Computed values

Al2O3 in P63/mmc, (10-10) surface | r2SCAN | surface formation energy: 1.7 J/m^2; vs measured: Al2O3 (phase not stated): mean surface energy 0.9 J/m²
Sm2RbCsS4 in Pmma | r2SCAN | ΔHf: -2.1 eV/atom
BiGdO3 in Ama2 | r2SCAN | G: 29 GPa | Young's modulus: 75 GPa
Co4FeGe in Cmme | r2SCAN | G: 92 GPa | Young's modulus: 238 GPa
AlMg2AgS4 in I-42m | r2SCAN+rVV10 | mass per unit volume: 2.98 g/cc | decomposition energy (negative if stable): 22 meV atom⁻¹ | cohesive energy Ec: 4.13 eV/atom
Hf2Rb2O5 in C2/m | r2SCAN | incompressibility: 62 GPa
EuY7Si7O28P in P1 | r2SCAN (remark: the magnetic order is undecided) | magnetic moment: 0.2 μB per atom
MnCo4Mg2YCa6Li2Si8O32 in P1 | r2SCAN | G: 47 GPa | Young's modulus: 123 GPa
Co10Ge3Si7 in P21 | r2SCAN | average volume per atom: 11 A^3/atom
PbO2 in P-3m1 | r2SCAN+rVV10 | G: 30 GPa | Young's modulus: 78 GPa
Al2Ag6Ta(109) in I4/mmm | r2SCAN | E_vac − EF: 4.5 eV
Ba8Hf3Sb4O24 in Cmmm | HSE06 | calculated bandgap energy: 4.9 eV
TbIr2Si2 in P4/nmm, (201) surface | r2SCAN | E_vac − EF: 4.1 eV
PdNiO3 in P21/c | r2SCAN | calculated bandgap energy: 0.8 eV
Ga3Au3Zr2Cs in P-6m2 | r2SCAN+rVV10 | average volume per atom: 23 A^3/atom
Cd3Cs2S4 in Ibam | an optimally tuned hybrid with spin-orbit coupling | calculated bandgap energy: 3.6 eV